Formula  System  Method  Remark  Ratio of the out-of-plane polarization in the middle of the film to that of the bulk [%]
a shorted capacitor of polar (Pca21) Hf0.5Zr0.5O2 (111) between Rh(111) electrodes  6 cation planes thick, ordered alloy, fcc Rh strained to fit the film, abrupt single-domain model, polarization counted from cubic fluorite, with 1/2 O added and 1/2 H added for each outermost cation at its top interface, polarized away from the top interface  r2SCAN+rVV10  not checked against measurements  96